DFT results

Crystal & Symmetry & Method & Result \\
\hline
AcMgPtZn$_2$ intermetallic & Imm2 & DFT (r2SCAN) & average Bader charge of Ac 1.66 e; average Bader charge of Mg 1.47 e; average Bader charge of Pt -1.94 e; average Bader charge of Zn -0.60 e \\
Rh$_2$AuAl$_8$ intermetallic & C2/m & DFT (r2SCAN) & ε″ (interband, 0.5 eV) 61; ε″ (interband, 0.75 eV) 44; ε″ (interband, 1 eV) 33; ε″ (interband, 1.25 eV) 30; ε″ (interband, 1.5 eV) 24; ε″ (interband, 2 eV) 22 \\
CsCm(SeO$_4$)$_2$ & P$\bar{3}$ & DFT (r2SCAN) & maximum spin moment within an atomic sphere 6.41 Bohr magnetons \\
ZrSi2-type HfSi$_2$ & - & DFT (r2SCAN) & ε″ (interband, 0.5 eV) 31; ε″ (interband, 0.75 eV) 30; ε″ (interband, 1 eV) 27; ε″ (interband, 1.25 eV) 25; ε″ (interband, 1.5 eV) 23; ε″ (interband, 2 eV) 25 \\
CaScS2F & P4/nmm & DFT (r2SCAN) & mean Bader atomic volume of calcium 12.1 Å^3; mean Bader atomic volume of scandium 10.5 Å^3; mean Bader atomic volume of sulfur 28.8 Å^3; mean Bader atomic volume of fluorine 12.3 Å^3 \\
strontium indium neptunium bromide (SrIn$_2$NpBr$_8$) & P2/m & r²SCAN+rVV10 & E$_f$ -1.48 eV per atom \\
GeTaS$_3$ & Pnma & r²SCAN+rVV10 & unscreened Drude ħω_p 2.17 eV; minimum unscreened ħω_p over polarizations 0.48 eV; lowest plasmon frequency 0.93 eV; spectral width of the transmission window above the plasmon 0.00 eV; percentage of solar radiation absorbed by an opaque slab 65 %; fraction of daylight transmitted by a 10-nm-thick film 55 % \\
lead protactinium vanadium oxide (Pb$_2$PaVO$_6$) & P2$_1$/c & DFT (r2SCAN) & mean V spin moment together with the spin it induces in its surroundings 2 Bohr magnetons \\
lanthanum cobalt nitride (La$_2$CoN$_2$) & I4/mmm & DFT (r2SCAN) & PDOS(E$_F$) of lanthanum 5d orbitals per eV per atom of La 0.36; PDOS(E$_F$) of lanthanum 4f orbitals per eV per atom of La 0.056; PDOS(E$_F$) of cobalt 3d orbitals per eV per atom of Co 0.65; PDOS(E$_F$) of nitrogen 2p orbitals per eV per atom of N 0.058 \\
SrMgAl & Imma & DFT (r2SCAN) & PDOS(E$_F$) of strontium 4d orbitals per eV per atom of Sr 0.74; PDOS(E$_F$) of aluminum 3p orbitals per eV per atom of Al 0.57 \\
bismuth vanadium oxide (Bi$_4$V$_2$O$_{11}$) & P2$_1$/c & DFT (r2SCAN) & VB1–VB2 splitting 0.00 eV \\
TiPt2Cu2 & C2/m & DFT (r2SCAN) & DOS at the Fermi level (SOC included) 0.45 per eV per atom; cohesive energy per atom with spin-orbit coupling (SOC) 5.10 eV per atom \\